First-principles data

compound & symmetry & theory & result \\
\hline
HgPb$_4$S$_5$ & I4, tetragonal & r²SCAN & theoretical bandgap 0.57 eV \\
Y6PdPtAg4 & I4/mmm & BEEF-vdW & DOS near E$_F$ (about ±0.4 eV) 0.802 states/eV per atom; max. Γ phonon freq. (computed cell) 162.6 cm⁻¹; mixing energy relative to Y$_3$PdAg$_2$ and Y$_3$PtAg$_2$ in the P4/mmm structure -2.134 meV/atom \\